Simulation summary

## MgZrCoIn (F$\bar{4}$3m)
LDA results
remark: without LO-TO splitting
ω$_{max}$(Γ): 323 cm⁻¹

## RuAl$_2$Mo$_2$C$_5$ (R3m)
SevenNet-0 (machine-learned potential) results
remark: without LO-TO splitting
ω$_{max}$(Γ): 663 cm⁻¹

## IrNi$_3$Ag$_6$Al$_2$ (P3m1)
PET-OMat-S (machine-learned potential) results
remark: without LO-TO splitting
ω$_{max}$(Γ): 278 cm⁻¹

## BaSrS$_2$O$_8$ (P$\bar{3}$m1)
PBEsol results
remark: without LO-TO splitting
ω$_{max}$(Γ): 1142 cm⁻¹

## TiPt3SiGe (P-6m2)
MACE-MPA-0 (machine-learned potential) results
remark: without LO-TO splitting
ω$_{max}$(Γ): 240 cm⁻¹

## FeNi4Cu3 (P4/mmm)
MACE-MPA-0 (machine-learned potential) results
remark: without LO-TO splitting
ω$_{max}$(Γ): 260 cm⁻¹

## Zr$_4$Nb$_5$ (P$\bar{3}$m1)
PET-MAD-S 1.6 (machine-learned potential) results
remark: doubtful: it relaxed to a cell whose proportions differ from the given one's by over 8%; without LO-TO splitting
ω$_{max}$(Γ): 166 cm⁻¹

## Zr2In (Cmcm)
MACE-MPA-0 (machine-learned potential) results
remark: without LO-TO splitting
ω$_{max}$(Γ): 170 cm⁻¹

## Y2RuZnC (P4/mmm)
HSE06 results
remark: without LO-TO splitting
ω$_{max}$(Γ): 696 cm⁻¹

## Rb4HgP2 (R-3m)
vdW-DF-cx results
remark: without LO-TO splitting
ω$_{max}$(Γ): 352 cm⁻¹

## Cd4SeSTe2 (Aem2)
r2SCAN results
remark: without LO-TO splitting
ω$_{max}$(Γ): 259 cm⁻¹

## GaAl$_4$P$_2$As$_3$ (I$\bar{4}$m2)
SG4 results
remark: without LO-TO splitting
ω$_{max}$(Γ): 429 cm⁻¹

## Ti$_2$W$_3$Ni (C2)
PBEsol results
remark: without LO-TO splitting
ω$_{max}$(Γ): 288 cm⁻¹

## La$_2$Ag$_2$Cu (C2/m)
PBEsol results
remark: without LO-TO splitting
ω$_{max}$(Γ): 175 cm⁻¹

## Tl2SnSe3 (P-1)
PET-OMAD-S (machine-learned potential) results
remark: without LO-TO splitting
ω$_{max}$(Γ): 241 cm⁻¹

## Zn2SnSiO6 (R3)
SevenNet-0 (machine-learned potential) results
remark: without LO-TO splitting
ω$_{max}$(Γ): 737 cm⁻¹